A (102) slab of AgCuSnTe3 in P2_1/m, no. 11 was studied in r2SCAN+rVV10, where its surface energy γ equals 0.34 J m-2.

The (100) surface of ThP2O7 in Pa-3 was studied in r²SCAN, where its surface energy γ equals 0.67 J m-2.

A (210) slab of Cs6TlPb5Br18 in P-1, no. 2 was studied in r2SCAN+rVV10 (remark: perhaps lowered by a distortion), where its surface energy γ equals 0.22 J m-2.

Within r²SCAN, a (101) slab of Ta4FeSi in P4/mcc, no. 124 is found to have a surface energy γ of 2.78 J m-2.

Within r²SCAN, a (10-13) slab of FeWN2 in P6_3/mmc, no. 194 (remark: perhaps lowered by a distortion) is found to have a surface energy γ of 2.12 J m-2.

The (001) surface of K3Gd3O5NH in C2/m was studied in r²SCAN (remark: may be polar), where its surface energy γ equals 0.73 J m-2.

Within r2SCAN+rVV10, the (110) surface of Be2SeS in I-42d is found to have a surface energy γ of 0.78 J m-2.

A (100) slab of ZrWMo in Imma, no. 74 was studied in PBEsol, where its surface energy γ equals 3.11 J m-2.